Calculated properties

With r2SCAN, we obtain for Ti2NbRh [P4/mmm] a reflectivity (450 nm) of 49 %, a reflectivity (550 nm) of 56 %, a reflectivity (633 nm) of 61 % and a reflectivity (650 nm) of 62 %.
With r2SCAN, we obtain for Mg3Rh2Pd [Cmmm] a reflectivity (450 nm) of 55 %, a reflectivity (550 nm) of 60 %, a reflectivity (633 nm) of 61 % and a reflectivity (650 nm) of 60 %.
Calculations on Ca2Pd3Sb [R-3m] with r2SCAN yield a reflectivity (450 nm) of 51 %, a reflectivity (550 nm) of 58 %, a reflectivity (633 nm) of 57 % and a reflectivity (650 nm) of 57 %.
Calculations on Mg2Zr2Ag [I4/mmm] with r2SCAN yield a reflectivity (450 nm) of 65 %, a reflectivity (550 nm) of 59 %, a reflectivity (633 nm) of 66 % and a reflectivity (650 nm) of 66 %.
Calculations on ScCu2Si2 [I4/mmm] with r2SCAN yield a reflectivity (450 nm) of 49 %, a reflectivity (550 nm) of 52 %, a reflectivity (633 nm) of 54 % and a reflectivity (650 nm) of 54 %.
Calculations on CrMnCoGa [F-43m] with r2SCAN yield a reflectivity (450 nm) of 45 %, a reflectivity (550 nm) of 52 %, a reflectivity (633 nm) of 46 % and a reflectivity (650 nm) of 46 %.
With r2SCAN, we obtain for Pd8Cu2Bi [C2/m] a reflectivity (450 nm) of 57 %, a reflectivity (550 nm) of 61 %, a reflectivity (633 nm) of 64 % and a reflectivity (650 nm) of 64 %.
With r2SCAN, we obtain for NiCu4Au3 [I4/mmm] a reflectivity (450 nm) of 57 %, a reflectivity (550 nm) of 66 %, a reflectivity (633 nm) of 70 % and a reflectivity (650 nm) of 71 %.
With r2SCAN, we obtain for AcCuO3 [Pm-3m] a reflectivity (450 nm) of 33 %, a reflectivity (550 nm) of 38 %, a reflectivity (633 nm) of 50 % and a reflectivity (650 nm) of 52 %.
With r2SCAN, we obtain for Ca6Ni2Sn [Immm] a reflectivity (450 nm) of 53 %, a reflectivity (550 nm) of 48 %, a reflectivity (633 nm) of 49 % and a reflectivity (650 nm) of 50 %.
With r2SCAN, we obtain for DyCr2Ge2 [I4/mmm] a reflectivity (450 nm) of 39 %, a reflectivity (550 nm) of 53 %, a reflectivity (633 nm) of 50 % and a reflectivity (650 nm) of 49 %.
Calculations on V2Mo3Ru [I41/amd] with r2SCAN yield a reflectivity (450 nm) of 62 %, a reflectivity (550 nm) of 61 %, a reflectivity (633 nm) of 61 % and a reflectivity (650 nm) of 60 %.
Calculations on NiAl6 [Cmcm] with r2SCAN yield a reflectivity (450 nm) of 76 %, a reflectivity (550 nm) of 79 %, a reflectivity (633 nm) of 81 % and a reflectivity (650 nm) of 82 %.
With r2SCAN, we obtain for Hf2Ni4AlSi3 [P-4m2] a reflectivity (450 nm) of 43 %, a reflectivity (550 nm) of 45 %, a reflectivity (633 nm) of 43 % and a reflectivity (650 nm) of 44 %.
With r2SCAN+rVV10, we obtain for Ca4SnBi2 [C2/m] a reflectivity (450 nm) of 45 %, a reflectivity (550 nm) of 43 %, a reflectivity (633 nm) of 47 % and a reflectivity (650 nm) of 48 %.
Calculations on YbSi2 [I4_1/amd] with r2SCAN yield a reflectivity (450 nm) of 47 %, a reflectivity (550 nm) of 58 %, a reflectivity (633 nm) of 60 % and a reflectivity (650 nm) of 61 %.
With r2SCAN, we obtain for La2PdAl7 [P-4m2] a reflectivity (450 nm) of 55 %, a reflectivity (550 nm) of 62 %, a reflectivity (633 nm) of 65 % and a reflectivity (650 nm) of 65 %.
With r2SCAN, we obtain for FeCo2 [P4/mmm] a reflectivity (450 nm) of 51 %, a reflectivity (550 nm) of 50 %, a reflectivity (633 nm) of 51 % and a reflectivity (650 nm) of 52 %.
With r2SCAN, we obtain for La3RhAl3Si2 [P-62m] a reflectivity (450 nm) of 51 %, a reflectivity (550 nm) of 54 %, a reflectivity (633 nm) of 53 % and a reflectivity (650 nm) of 53 %.
Calculations on MoRhP [Pnma] with r2SCAN yield a reflectivity (450 nm) of 51 %, a reflectivity (550 nm) of 56 %, a reflectivity (633 nm) of 55 % and a reflectivity (650 nm) of 55 %.
Calculations on ScTiTa2C4 [P2/m] with r2SCAN yield a reflectivity (450 nm) of 44 %, a reflectivity (550 nm) of 43 %, a reflectivity (633 nm) of 40 % and a reflectivity (650 nm) of 39 %.
With r2SCAN, we obtain for MgNiAl5 [P4/mmm] a reflectivity (450 nm) of 68 %, a reflectivity (550 nm) of 74 %, a reflectivity (633 nm) of 72 % and a reflectivity (650 nm) of 71 %.
With r2SCAN, we obtain for Co2Ir3 [R-3m] a reflectivity (450 nm) of 68 %, a reflectivity (550 nm) of 74 %, a reflectivity (633 nm) of 77 % and a reflectivity (650 nm) of 77 %.
Calculations on YPt5 [Cmmm] with r2SCAN yield a reflectivity (450 nm) of 58 %, a reflectivity (550 nm) of 56 %, a reflectivity (633 nm) of 59 % and a reflectivity (650 nm) of 59 %.
With r2SCAN, we obtain for Ca2Ir3PdGa4 [P-4m2] a reflectivity (450 nm) of 56 %, a reflectivity (550 nm) of 62 %, a reflectivity (633 nm) of 62 % and a reflectivity (650 nm) of 62 %.
With r2SCAN, we obtain for Ru5Rh7 [Cmmm] a reflectivity (450 nm) of 77 %, a reflectivity (550 nm) of 80 %, a reflectivity (633 nm) of 81 % and a reflectivity (650 nm) of 81 %.
Calculations on Ba5Mg4Ag [P4/mmm] with r2SCAN yield a reflectivity (450 nm) of 51 %, a reflectivity (550 nm) of 50 %, a reflectivity (633 nm) of 43 % and a reflectivity (650 nm) of 42 %.
With r2SCAN, we obtain for Zr2Rh4In3 [C2/m] a reflectivity (450 nm) of 49 %, a reflectivity (550 nm) of 52 %, a reflectivity (633 nm) of 50 % and a reflectivity (650 nm) of 50 %.
With r2SCAN, we obtain for Sc4Ir5Ga [P4/mmm] a reflectivity (450 nm) of 38 %, a reflectivity (550 nm) of 51 %, a reflectivity (633 nm) of 54 % and a reflectivity (650 nm) of 55 %.
Calculations on Rh2FeGa [Fm-3m] with r2SCAN yield a reflectivity (450 nm) of 59 %, a reflectivity (550 nm) of 54 %, a reflectivity (633 nm) of 53 % and a reflectivity (650 nm) of 52 %.
With r2SCAN, we obtain for Pd2Pt3Cu4 [C2/m] a reflectivity (450 nm) of 60 %, a reflectivity (550 nm) of 65 %, a reflectivity (633 nm) of 68 % and a reflectivity (650 nm) of 68 %.
With r2SCAN, we obtain for BiPtSe [P3m1] a reflectivity (450 nm) of 61 %, a reflectivity (550 nm) of 52 %, a reflectivity (633 nm) of 52 % and a reflectivity (650 nm) of 52 %.